DFT results

Q: What does r²SCAN+U give for SrFePuO6 (P-31c)?
A: The average electron effective mass is 17.00 m0.

Task: estimate the r²SCAN+rVV10 result for the rubidium gadolinium beryllium sulfide RbGdBeS₃ (Cmcm).
Answer: average electron effective mass 0.86 m0

Task: estimate the r2SCAN result for Sr2O(SO4) (C2/m).
Answer: average electron effective mass 0.54 m0

Task: estimate the r2SCAN result for the lead ruthenium oxide PbRu₂O₆ (P3̄1m).
Answer: average electron effective mass 1.20 m0

Q: What does r2SCAN give for CaCm2S4 (I-42d)?
A: The average electron effective mass is 1.10 m0.

Q: What does r²SCAN+U give for the manganese titanium oxide Mn₂Ti₃O₈ (C2/m)?
A: The average electron effective mass is 2.30 m0.

Q: What does r²SCAN+rVV10 give for the magnesium zinc telluride Mg₂ZnTe₃ (Cc)?
A: The average electron effective mass is 0.19 m0.

Q: What does r2SCAN give for the potassium strontium protactinium oxide K₃Sr₂PaO₆ (C2/m)?
A: The average electron effective mass is 16.00 m0.

Q: What does r²SCAN+rVV10 give for the potassium copper vanadium selenide K₂CuVSe₄ (Fddd)?
A: The average electron effective mass is 2.50 m0.

Q: What does r²SCAN+rVV10 give for BiC3N3H6S6 (P-1)?
A: The average electron effective mass is 1.50 m0.

Task: estimate the r²SCAN+rVV10 result for the potassium gallium telluride KGaTe₃ (P1).
Answer: average electron effective mass 1.80 m0

Q: What does r2SCAN give for KCuPdO2 (Imma)?
A: The average electron effective mass is 2.10 m0.